DFT results

Compound  Symmetry  Case  Functional  Remark  Result
4H-SiC  P63mc  interstitial C next to interstitial C, in its lowest form at each charge  HSE06  not checked against measurements  change in formation energy at a hydrostatic volume change of -1.5% (charge +2, Fermi level at the valence band top) 426 meV; change in formation energy at a hydrostatic volume change of +1.5% (charge +2, Fermi level at the valence band top) -412 meV; change in formation energy at -2% biaxial strain in the (001) plane (charge +2, Fermi level at the valence band top) 1582 meV; change in formation energy at +2% biaxial strain in the (001) plane (charge +2, Fermi level at the valence band top) -1176 meV; change in formation energy at -1% strain under uniaxial stress along [100] in the most favourable orientation (charge +2, Fermi level at the valence band top) 203 meV; change in formation energy at +1% strain under uniaxial stress along [100] in the most favourable orientation (charge +2, Fermi level at the valence band top) -306 meV
amorphous indium gallium oxide with an atomic In:Ga ratio of 1:5  -  O atom (bonded to 1 In and 2 Ga; 3.76 Å from the defect) at an O vacancy holding one H (charge -1; as H on metal; the missing O was bonded to 1 In and 2 Ga; nearest metals Ga at 1.3 Å, Ga at 1.8 Å, In at 2.4 Å, Ga at 3.1 Å and Ga at 3.6 Å)  r2SCAN  not checked against measurements; a learned potential made the glass; the structure isn't a minimum in HSE06; it may ionize in a larger cell; metals trap two of the electrons, and in HSE06 such forms are almost never as stable as charge +1; without the cell's charged background, about 0.2 eV higher per unit of positive charge; with the core hole its sign may differ  initial-state O 1s binding-energy shift (relative to its element's mean in the defect-free film) -0.02 eV; initial-state O 1s binding-energy shift (relative to the same atom without the defect) -0.10 eV
amorphous indium gallium oxide with an atomic In:Ga ratio of 2:1  -  Ga atom (bonded to 5 O; to 6 O without the defect; 2.09 Å from the defect) at an O vacancy (charge 0; the missing O was bonded to 1 In and 2 Ga; nearest metals Ga at 1.5 Å, In at 2.1 Å, Ga at 2.1 Å, In at 3.0 Å and In at 3.5 Å)  r2SCAN  such values missed their lab check; a learned potential made the glass  quadrupole coupling C_Q of ⁷¹Ga -18.0 MHz; field-gradient asymmetry η 0.54
aminated monoclinic HfO₂(001) covered with bridging NH₂ (3.8 per nm²) and bridging OH (3.8 per nm²)  -  band of the twist of NH2 bonded to two Hf (one mode per cell) at the reacting site after the step N-H* + MoO2Cl2 → N-MoO2Cl* + HCl, 1.1 nm² per periodic cell  rev-vdW-DF2  such values missed their lab check in r2SCAN+rVV10; the product may have lower forms  harmonic wavenumber 679 cm-1
amorphous In-Ga-Zn oxide (In:Ga:Zn = 3:1:1)  -  Ga atom (bonded to 4 O at 1.81 to 1.86 Å), defect-free, quenched sample 8  r²SCAN with semicore states  such values missed their lab check; a learned potential made the glass; the sign means little, as η is near 1  quadrupole coupling C_Q of ⁷¹Ga 12.4 MHz
aqueous-phase scission of the silicon–oxygen bond in Si(OSiH₃)F₂-OSiH₃ (a molecular model for SiO₂) by the F⁻ ion  -  6 additional explicit water molecules, 1 M etchant, associative mechanism  LC-ωPBE-D3(BJ)/SMD//B3LYP-D4  this method missed its lab check  Gibbs energy of the reactant complex relative to the separated reactants (25 °C) 19.1 kJ/mol; Gibbs energy of the first intermediate relative to the separated reactants (adduct, 25 °C) -11.9 kJ/mol; Gibbs energy of the second transition state relative to the separated reactants (Si-O forms, 25 °C) 17.9 kJ/mol; Gibbs energy of the second intermediate relative to the separated reactants (adduct, 25 °C) 2.2 kJ/mol; Gibbs energy of the third transition state relative to the separated reactants (2 H transfers, 25 °C) 27.3 kJ/mol; Gibbs energy of the third intermediate relative to the separated reactants (adduct, 25 °C) 18.7 kJ/mol
wurtzite AlN  -  titanium-silicon pair (Ti_Al–Si_Al), charge -1, spin 3/2, about C1 symmetry, nucleus: Al with 4 N at 1.85 to 1.91 Å, 5.24 Å from the atom with the most spin  HSE06  the isotropic part lacks core polarization  isotropic ²⁷Al hyperfine coupling a 18.0 MHz; axial ²⁷Al hyperfine coupling b (A∥ = a + 2b) 0.82 MHz
a free-standing (101) film of 8 cation layers cut from polar orthorhombic (Pca21) ZrO2  -  polar axis c, with 1 × (O replaced by NH) on each face per 37 Å² cell  r²SCAN+rVV10  not checked against measurements; includes the effect of the field from its faces' net charge; it may have no barrier to the lower form; only metastable  magnitude of the shear excess stress per face along the cell's 5.06 Å edge 0.23 N/m